Compound	Space group	Case	Functional	Remark	Calculated band gap [eV]	lab value
ordered W<sub>0.5</sub>Mo<sub>0.5</sub>O<sub>3</sub>	P4/nmm, No. 129	-	HSE	-	0.81	-
Ti<sub>2</sub>ZrGeO<sub>8</sub>	I-42m, No. 121	on the lattice of Hf2ZrGeO8	revTPSS	-	2.49	-
Sr<sub>2</sub>MgPd<sub>4</sub>Sb<sub>3</sub>	P-4m2, No. 115	+2.4% biaxial strain in the (100) plane	GGA-PBEsol	-	0.00	-
Ba<sub>2</sub>Ca<sub>2</sub>SbBiS	I4mm, No. 107	-	HSE	-	1.08	-
Ni<sub>8</sub>B<sub>3</sub>C	P422, No. 89	-1.2% biaxial strain in the (110) plane	HSE	-	0.00	-
La<sub>2</sub>O<sub>2</sub>Cl<sub>5</sub>	Cmmm, No. 65	-	HSE	-	0.00	-
PbSbAsO<sub>6</sub>	P312, No. 149	on the lattice of BaSbAsO6	evGW0@r²SCAN	-	4.61	-
C<sub>7</sub>H<sub>9</sub>NO<sub>2</sub>Se	P1, No. 1	-1.2% uniaxial strain along [001]	HSE06+D3	-	5.22	-
PdCo<sub>3</sub>GeSi<sub>3</sub>	R3, No. 146	at 5 GPa	HSE	-	0.00	-
Ba<sub>2</sub>FeF<sub>6</sub>	I4/mmm, No. 139	-	DFT-LDA	-	0.00	-
Cs<sub>2</sub>YbBrCl<sub>3</sub>	Cmcm, No. 63	-	DD-RSH-CAM	4f levels left out	7.83	-
C40 NbSi2	P6422	-	r²SCAN	-	0.00	band gap = 0 eV (a metal, no gap)